Computed values

Within r2SCAN meta-GGA, CdZn2SSe2 (space group Cm) (+2% strain applied along the [100] axis) is found to have a static permittivity of 9.7.
Within DFT (PBEsol), La2SSeH2 (space group P-3m1) (constrained to the Y2SSeH2 lattice) is found to have a static permittivity of 12.5.
Fr2CaH4 (space group I4/mmm) was studied in DFT (PBEsol), where its static permittivity equals 9.5.
Within r2SCAN meta-GGA, La3YO6 (space group Cm) is found to have a static permittivity of 25.2.